Computed values

We ran r2SCAN+rVV10 on the SbTeSe₂(100) surface in P1 (remark: a learned potential puts a cut that couldn't be used 0.09 J/m² lower) and found that its semilocal electron affinity is 4.77 eV and its semilocal ionisation energy is 5.13 eV.
When the Mg₃Si₄O₁₂(001) surface in Cc is calculated with r2SCAN+rVV10, the semilocal electron affinity is 4.04 eV and the semilocal ionisation energy is 7.81 eV.
We ran r2SCAN on the CuDyBaTe₃(130) surface in Cmcm (remark: about 1.0 eV more on a face of like energy; 4f levels left out) and found that its semilocal electron affinity is 3.23 eV and its semilocal ionisation energy is 4.01 eV.
We ran r2SCAN on the Na₄TeO₅(11̄1) surface in P1̄ and found that its semilocal electron affinity is 2.21 eV and its semilocal ionisation energy is 5.11 eV.
We ran r2SCAN+rVV10 on the HfNa₂Si₂O₇(11̄0) surface in P1̄ and found that its semilocal electron affinity is 1.09 eV and its semilocal ionisation energy is 6.53 eV.
We ran r2SCAN+rVV10 on the Tl₂Te₃(010) surface in Cc (remark: a learned potential puts a cut that couldn't be used 0.07 J/m² lower) and found that its semilocal electron affinity is 4.05 eV and its semilocal ionisation energy is 4.56 eV.
We ran r2SCAN+rVV10 on the CdSb-type ZnAs(001) surface (remark: about 0.4 eV less on a face of like energy) and found that its semilocal electron affinity is 4.09 eV and its semilocal ionisation energy is 4.69 eV.
We ran r2SCAN+rVV10 on the AgC₆O₂N₂H₅S(100) surface in P2₁/c and found that its semilocal electron affinity is 2.82 eV and its semilocal ionisation energy is 5.39 eV.
We ran r2SCAN+rVV10 on the Ti₃La₄O₁₂(0001) surface in R3̄ and found that its semilocal electron affinity is 2.06 eV and its semilocal ionisation energy is 5.48 eV.
We ran r2SCAN+rVV10 on the InCuGeS₄(100) surface in I4̄ and found that its semilocal electron affinity is 4.64 eV and its semilocal ionisation energy is 6.36 eV.
We ran r2SCAN+rVV10 on the Al₂ZnGeN₄(010) surface in Pmn2₁ (remark: about 0.6 eV less on a face of like energy) and found that its semilocal electron affinity is 2.90 eV and its semilocal ionisation energy is 6.44 eV.
When the (110) surface of chalcopyrite BeSnAs2 in I-42d is calculated with r2SCAN+rVV10, the semilocal electron affinity is 4.24 eV and the semilocal ionisation energy is 5.11 eV.
We ran r2SCAN+rVV10 on the (100) surface of cubic Cs3AlF6 in Fm-3m (remark: about 1.5 eV more on a face of like energy) and found that its semilocal electron affinity is -1.17 eV and its semilocal ionisation energy is 6.30 eV.
We ran r2SCAN+rVV10 on the Ga₂Sr₃O₆(001) surface in I4/mmm and found that its semilocal electron affinity is 2.52 eV and its semilocal ionisation energy is 4.31 eV.
We ran r2SCAN on the ordered Ga₀.₅Al₀.₅N(101̄0) surface in P3m1 and found that its semilocal electron affinity is 2.64 eV and its semilocal ionisation energy is 6.06 eV.
When the Al₄CdP₄Se(112̄0) surface in R3m is calculated with r2SCAN+rVV10, the semilocal electron affinity is 3.95 eV and the semilocal ionisation energy is 5.76 eV.